Simulation summary

When SnS (orthorhombic, Pnma) is measured, the band gap is 1.08 eV (single crystal, 300 K, indirect, optical absorption). At the G0W0@r2SCAN level, β-SnS (Cmcm) shows a G0W0 onset of fast impact ionisation for electrons of 4.53 eV, a calculated G₀W₀ QP energy gap taken as input to the ionization rates of 0.64 eV, an onset energy of fast impact ionization for holes (G0W0) of 4.3 eV and a G0W0 electron lifetime at 15 eV above the CBM of 0.47 fs.
At the G0W0@r2SCAN level, Sc3InS6 (R3) shows a G0W0 onset of fast impact ionisation for electrons of 5.35 eV, a calculated G₀W₀ QP energy gap taken as input to the ionization rates of 2.74 eV, an onset energy of fast impact ionization for holes (G0W0) of 5.3 eV and a G0W0 electron lifetime at 15 eV above the CBM of 0.47 fs.